Simulation summary

With HSE06, we obtain for an In atom occupying a Cd lattice site (InCd) in Cd1 H1 Rb2 Sb1 (No. 11) (1 in every 6 substituted) a computed widest gap in the density of states around E_F of 0.843 eV, a computed energy gap between occupied and unoccupied states of 0.843 eV, a net spin magnetization integrated over the cell of 1 Bohr magnetons and a maximum local spin moment of 0.057 Bohr magnetons.

With HSE06, we obtain for a P atom occupying a Se lattice site (PSe) in Al2 Mg1 Se4 (No. 111) (1 in every 16 substituted) a computed widest gap in the density of states around E_F of 1.750 eV, a computed energy gap between occupied and unoccupied states of 1.750 eV, a net spin magnetization integrated over the cell of 1 Bohr magnetons and a maximum local spin moment of 0.466 Bohr magnetons.

Calculations on Zn2SiO4 phase II with TPSSh yield a computed widest gap in the density of states around E_F of 3.964 eV and a computed energy gap between occupied and unoccupied states of 3.964 eV. Experimentally, Zn2SiO4 (willemite, R-3) has a band gap of 5.4 eV.

Calculations on the neutral Te vacancy (VTe) (4-fold site) in Cd1 Rb1 Tb1 Te3 (No. 63) (36-atom host supercell) with r2SCAN0 (remark: not the ground state; doubtful: the k-points may have missed a band edge, or a crossing of bands) yield a computed widest gap in the density of states around E_F of 3.176 eV and a computed energy gap between occupied and unoccupied states of 3.176 eV.